Simulation summary

monoclinic Ta2WNb2MoC3N3 (Cm, #8) by r2SCAN meta-GGA => mean interatomic distance between niobium and its 6 nearest neighbouring atoms 2.215 Å, mean interatomic distance between molybdenum and its 6 nearest neighbouring atoms 2.197 Å